First-principles data

crystal; space group; theory; result
AuAgBi₄; #123; DFT-PBEsol; "density 11.22 g/cm³; mean distance to the nearest neighbour 3.012 Å; lattice constant a 4.930 Å; lattice constant c 6.946 Å; mean distance from the Bi site to its 10 nearest neighbours 3.295 Å"
ordered BeZnTe₁.₅Se₀.₅; #6; DFT-r2SCAN; "density 5.271 g/cm³; mean distance to the nearest neighbour 2.425 Å; lattice constant a 6.721 Å; lattice constant b 4.051 Å; lattice constant c 7.066 Å; β of the conventional cell 90.22 °"
Ba₂HgP₂; #139; DFT-HSE06; "density 5.010 g/cm³; mean distance to the nearest neighbour 2.687 Å; lattice constant a 4.691 Å; lattice constant c 16.18 Å; mean distance from the Ba site to its 5 nearest neighbours 3.285 Å"
Mg₃Pd₆AgAu₂; #12; DFT-r2SCAN; "density 10.61 g/cm³; mean distance to the nearest neighbour 2.773 Å; lattice constant a 9.493 Å; lattice constant b 5.807 Å; lattice constant c 6.916 Å; β of the conventional cell 94.92 °"
W₂GaC; #194; DFT-r2SCAN; "density 14.09 g/cm³; mean distance to the nearest neighbour 2.275 Å; lattice constant a 3.060 Å; lattice constant c 13.07 Å; mean distance from the W site to its 3 nearest neighbours 2.118 Å"
LaGaSi; #47; DFT-r2SCAN; "density 5.819 g/cm³; mean distance to the nearest neighbour 2.687 Å; lattice constant a 4.170 Å; lattice constant b 4.485 Å; lattice constant c 7.223 Å; mean distance from the La site to its 12 nearest neighbours 3.290 Å"
Ga3Al2Bi3Sb2; C2; DFT-r2SCAN; "density 6.099 g/cm³; mean distance to the nearest neighbour 2.693 Å; lattice constant a 14.02 Å; lattice constant b 6.274 Å; lattice constant c 9.918 Å; β of the conventional cell 135.0 °"
Zn₅Ge; #12; DFT-PBEsol; "density 7.367 g/cm³; mean distance to the nearest neighbour 2.621 Å; lattice constant a 8.440 Å; lattice constant b 3.854 Å; lattice constant c 5.919 Å; β of the conventional cell 110.7 °"
Sc2AlGa; Amm2; DFT-r2SCAN; "density 3.902 g/cm³; mean distance to the nearest neighbour 2.743 Å; mean distance from Ga to its 9 nearest neighbours 2.853 Å; mean distance from Al to its 9 nearest neighbours 2.856 Å"
Cu₂MgSiTe₄; #121; DFT-r2SCAN; "density 5.153 g/cm³; mean distance to the nearest neighbour 2.590 Å; lattice constant a 6.136 Å; lattice constant c 11.81 Å; mean distance from the Mg site to its 4 nearest neighbours 2.809 Å"
Ga₂S₂Te; #109; DFT-r2SCAN; "density 4.220 g/cm³; mean distance to the nearest neighbour 2.350 Å; lattice constant a 7.139 Å; lattice constant c 10.23 Å; mean distance from S to its 3 nearest neighbours 2.331 Å"
ordered Cd₀.₂₅Mg₀.₇₅S; #25; DFT-r2SCAN; "density 2.791 g/cm³; mean distance to the nearest neighbour 2.461 Å; lattice constant a 4.044 Å; lattice constant b 8.085 Å; lattice constant c 5.706 Å; mean distance from the S site to its 4 nearest neighbours 2.475 Å"